Simulation summary

1. cubic Dy3PbC (space group Pm-3m): DFT (r2SCAN) bare plasma frequency ω_pl 3.37 eV, root mean square (RMS) electron velocity on the Fermi surface 4.99 ×10⁵ m/s, interconnect figure of merit ρλ 21.7 ×10⁻¹⁶ Ω m²
2. orthorhombic ScMg2Ir (space group Cmcm): DFT (r2SCAN) bare plasma frequency ω_pl 4.03 eV, root mean square (RMS) electron velocity on the Fermi surface 5.05 ×10⁵ m/s, interconnect figure of merit ρλ 15.9 ×10⁻¹⁶ Ω m², plasma frequency along the direction where it is lowest 3.40 eV, ħω_p (max) 4.36 eV, resistivity scaling figure of merit ρλ for the best axis 12.8 ×10⁻¹⁶ Ω m²
3. tetragonal ScMg2CSb (space group P4/mmm): DFT (r2SCAN) bare plasma frequency ω_pl 2.17 eV, root mean square (RMS) electron velocity on the Fermi surface 5.70 ×10⁵ m/s, interconnect figure of merit ρλ 61.7 ×10⁻¹⁶ Ω m², plasma frequency along the direction where it is lowest 1.73 eV, ħω_p (max) 2.36 eV, resistivity scaling figure of merit ρλ for the best axis 53.2 ×10⁻¹⁶ Ω m²
4. rhombohedral Ba3Y3MgSe8 (space group R-3m): r²SCAN+rVV10 bare plasma frequency ω_pl 2.23 eV, root mean square (RMS) electron velocity on the Fermi surface 5.07 ×10⁵ m/s, interconnect figure of merit ρλ 50.0 ×10⁻¹⁶ Ω m², plasma frequency along the direction where it is lowest 2.21 eV, ħω_p (max) 2.24 eV, resistivity scaling figure of merit ρλ for the best axis 49.9 ×10⁻¹⁶ Ω m²
5. Sr6Ga2Al (space group Immm): DFT (r2SCAN) bare plasma frequency ω_pl 1.99 eV, root mean square (RMS) electron velocity on the Fermi surface 2.82 ×10⁵ m/s, interconnect figure of merit ρλ 41.8 ×10⁻¹⁶ Ω m², plasma frequency along the direction where it is lowest 1.45 eV, ħω_p (max) 2.58 eV, resistivity scaling figure of merit ρλ for the best axis 33.2 ×10⁻¹⁶ Ω m²
6. hexagonal Ni2HfSb (space group P63/mmc): DFT (r2SCAN) bare plasma frequency ω_pl 3.39 eV, root mean square (RMS) electron velocity on the Fermi surface 3.15 ×10⁵ m/s, interconnect figure of merit ρλ 15.1 ×10⁻¹⁶ Ω m², plasma frequency along the direction where it is lowest 2.09 eV, ħω_p (max) 3.88 eV, resistivity scaling figure of merit ρλ for the best axis 12.0 ×10⁻¹⁶ Ω m²
7. tetragonal Ba2NiPtN (space group P4/mmm): DFT (r2SCAN) bare plasma frequency ω_pl 3.03 eV, root mean square (RMS) electron velocity on the Fermi surface 5.12 ×10⁵ m/s, interconnect figure of merit ρλ 27.6 ×10⁻¹⁶ Ω m², plasma frequency along the direction where it is lowest 1.88 eV, ħω_p (max) 4.53 eV, resistivity scaling figure of merit ρλ for the best axis 12.3 ×10⁻¹⁶ Ω m²
8. cubic Zr6ZnSn (space group Pm-3): DFT (r2SCAN) bare plasma frequency ω_pl 3.37 eV, root mean square (RMS) electron velocity on the Fermi surface 3.04 ×10⁵ m/s, interconnect figure of merit ρλ 14.6 ×10⁻¹⁶ Ω m²